[MACE-MPA-0 (machine-learned potential)] Fe₂Ni₅ [C2/c] (remark: without LO-TO splitting): highest-frequency Γ mode without LO–TO splitting = 271 cm-1